Calculated properties

With r2SCAN+rVV10, we obtain for butyl(dimethylamino)dimethylsilane adsorbed on a-HfO2 with an OH site density of 6.7 sites/nm² (1.19 nm² cell) (remark: not checked against measurements; crowded by its periodic images; one patch of a glass that a learned potential made) an energy of molecular adsorption, with negative values meaning bound of -1.42 eV.